{"compound": "LiIr3", "space_group": "Imm2", "system": "averaged over orientations, single crystal with fully diffuse surfaces", "method": "r²SCAN + a Boltzmann size-effect model", "remark": "not checked against measurements; its bulk resistivity comes from a calculation that missed its lab check", "thin-film resistivity at 295 K (5 nm thick) [μΩ cm]": 25.3, "thin-film resistivity at 295 K (10 nm thick) [μΩ cm]": 20.7, "thin-film resistivity at 295 K (20 nm thick) [μΩ cm]": 18.4, "thin-film resistivity at 295 K (50 nm thick) [μΩ cm]": 17.1}